First-principles data

We ran r2SCAN+SOC on Fe3Al (Fm-3m) and found that its density of states within about 0.2 eV of the Fermi level is 0.928 states/eV per atom, its largest spin moment on one atom is 2.624 μB and its largest orbital moment on one atom, in size is 0.075 μB. As measured, it has an ordered moment of 2.14 μB (for Fe, Fe I site).

When PtSb₂ (Fm3̄m) is calculated with r2SCAN+rVV10, the density of states within about 0.2 eV of the Fermi level is 0.311 states/eV per atom, the Drude plasma energy (mean over directions) is 4.890 eV and the resistivity times mean free path, ρλ (mean over directions) is 18.40 10⁻¹⁶ Ω m².

We ran HSE06 on Pd₄Au (C2/m) (remark: doubtful: this method may have relaxed the cell to another structure than the given one) and found that its density of states within about 0.2 eV of the Fermi level is 0.952 states/eV per atom.

When TaAlB (Cmcm) is calculated with PBEsol, the density of states within about 0.2 eV of the Fermi level is 0.343 states/eV per atom, the Drude plasma energy (mean over directions) is 4.995 eV and the resistivity times mean free path, ρλ (mean over directions) is 12.17 10⁻¹⁶ Ω m².

When K2Ga2S3Te (P3m1) (at 1 GPa) is calculated with optB88-vdW, the density of states within about 0.2 eV of the Fermi level is 0.547 states/eV per atom.

When Sc₂Au₃In₂ (R3̄m) is calculated with PBEsol, the density of states within about 0.2 eV of the Fermi level is 0.562 states/eV per atom, the shear modulus (Hill average) is 15.84 GPa, the Young's modulus (Hill average) is 44.95 GPa, the elastic constant C11 is 134.0 GPa, the elastic constant C12 is 79.89 GPa and the elastic constant C13 is 74.09 GPa.

We ran LDA on BaPtZnIn (R3m) (+1.5% uniaxial strain along [0001]) and found that its density of states within about 0.2 eV of the Fermi level is 0.486 states/eV per atom, its mean Fermi velocity is 4.846 10⁵ m/s, its energy relative to the unstrained cell is 0.714 meV/atom and its uniaxial stress, positive in tension is 0.783 GPa.

We ran LDA on SrCaPtZn (F4̄3m) and found that its density of states within about 0.2 eV of the Fermi level is 0.677 states/eV per atom and its mean Fermi velocity is 6.251 10⁵ m/s.

We ran r2SCAN+rVV10 on BP (P63/mmc) (at 2 GPa) and found that its density of states within about 0.2 eV of the Fermi level is 0.248 states/eV per atom and its mean Fermi velocity is 11.21 10⁵ m/s.

When Sc₃Si (Pm3̄m) is calculated with PBEsol, the density of states within about 0.2 eV of the Fermi level is 1.533 states/eV per atom, the mean Fermi velocity is 2.305 10⁵ m/s, the Drude plasma energy (mean over directions) is 4.096 eV and the resistivity times mean free path, ρλ (mean over directions) is 8.905 10⁻¹⁶ Ω m².

We ran OFR2 on Ca₂PdRh (Fm3̄m) (on the lattice of Ca2PdAu) and found that its density of states within about 0.2 eV of the Fermi level is 0.412 states/eV per atom.

We ran TM on Sc₃GeSe₂ (Immm) (+1.5% uniaxial strain along [100]) and found that its density of states within about 0.2 eV of the Fermi level is 0.329 states/eV per atom, its energy relative to the unstrained cell is 1.449 meV/atom and its uniaxial stress, positive in tension is 1.826 GPa.

When Zr₃Ge (Pm3̄m) is calculated with r²SCAN, the density of states within about 0.2 eV of the Fermi level is 0.957 states/eV per atom, the mean Fermi velocity is 3.781 10⁵ m/s, the Drude plasma energy (mean over directions) is 4.608 eV and the resistivity times mean free path, ρλ (mean over directions) is 11.08 10⁻¹⁶ Ω m².

When Ba₂Ag (I4/mcm) (on the lattice of Ca2Ag) is calculated with rev-vdW-DF2, the density of states within about 0.2 eV of the Fermi level is 1.011 states/eV per atom.

We ran HISS+SOC on Nb2Pt (I4/mcm) (-0.8% biaxial strain in the (001) plane) and found that its density of states within about 0.2 eV of the Fermi level is 0.552 states/eV per atom, its energy relative to the unstrained cell is 3.678 meV/atom and its mean in-plane stress, positive in tension is -4.261 GPa.

When Al₅Ge (Cmmm) is calculated with PBEsol, the density of states within about 0.2 eV of the Fermi level is 0.420 states/eV per atom.

When MgPt₂Ga (P4/mmm) is calculated with TM, the density of states within about 0.2 eV of the Fermi level is 0.212 states/eV per atom and the mean Fermi velocity is 11.01 10⁵ m/s.

We ran AM05+SOC on VZr₂TiN₄ (Cmmm) and found that its density of states within about 0.2 eV of the Fermi level is 0.469 states/eV per atom, its largest spin moment on one atom is 1.243 μB and its largest orbital moment on one atom, in size is 0.022 μB.

We ran SOGGA11 on GeTe2 (P42/mnm) and found that its density of states within about 0.2 eV of the Fermi level is 0.834 states/eV per atom.

We ran rVV10+SOC on Hf₂TaS₃Te₃ (P3m1) and found that its density of states within about 0.2 eV of the Fermi level is 0.502 states/eV per atom.

We ran r²SCAN on Hf₂CuSn (P4/mmm) and found that its density of states within about 0.2 eV of the Fermi level is 0.738 states/eV per atom, its mean Fermi velocity is 3.952 10⁵ m/s, its Drude plasma energy (mean over directions) is 4.582 eV, its Drude plasma energy (in the basal plane) is 4.741 eV, its Drude plasma energy (along c) is 4.246 eV and its resistivity times mean free path, ρλ (mean over directions) is 11.29 10⁻¹⁶ Ω m².

When Cd₄SnSe₅ (I4/mmm) is calculated with mBEEF, the density of states within about 0.2 eV of the Fermi level is 0.134 states/eV per atom.

We ran LDA on WC-type ZrS (P6̄m2) (-1% biaxial strain in the (10-10) plane) and found that its density of states within about 0.2 eV of the Fermi level is 0.140 states/eV per atom, its energy relative to the unstrained cell is 3.266 meV/atom, its mean in-plane stress, positive in tension is -3.029 GPa and its mean Fermi velocity is 2.709 10⁵ m/s.

We ran LDA on Co₅Al₂ (R3̄m) and found that its density of states within about 0.2 eV of the Fermi level is 1.387 states/eV per atom, its spin polarisation near the Fermi level is -71.33 % and its largest spin moment on one atom is 1.535 μB.

We ran HSE06 on TiMoAl (P6₃/mmc) (on the lattice of TiNbAl) and found that its density of states within about 0.2 eV of the Fermi level is 0.411 states/eV per atom.

When MoSbBi (I4/mmm) (+1% biaxial strain in the (001) plane) is calculated with rVV10, the density of states within about 0.2 eV of the Fermi level is 0.586 states/eV per atom, the energy relative to the unstrained cell is 1.593 meV/atom and the mean in-plane stress, positive in tension is 0.940 GPa.

We ran r²SCAN on ZrAuIn (Cmcm) and found that its density of states within about 0.2 eV of the Fermi level is 0.413 states/eV per atom and its energy relative to the F-43m structure is 125.8 meV/atom.

We ran r²SCAN on WMo (Cmmm) (on the lattice of TaMo) and found that its density of states within about 0.2 eV of the Fermi level is 0.488 states/eV per atom and its mean Fermi velocity is 7.677 10⁵ m/s.

When V₅Ni (P2/m) (+1% biaxial strain in the (001) plane) is calculated with HISS, the density of states within about 0.2 eV of the Fermi level is 0.755 states/eV per atom.

We ran HSE06 on Ca₂AgCd (Fm3̄m) (on the lattice of Ca2AgIn) and found that its density of states within about 0.2 eV of the Fermi level is 0.773 states/eV per atom and its mean Fermi velocity is 6.644 10⁵ m/s.

We ran PBEsol on CaCu₃B (P4mm) (on the lattice of CaPd3B) and found that its density of states within about 0.2 eV of the Fermi level is 0.384 states/eV per atom.

When K₂SnNbO₆ (Fm3̄m) is calculated with HSE06, the density of states within about 0.2 eV of the Fermi level is 0.428 states/eV per atom.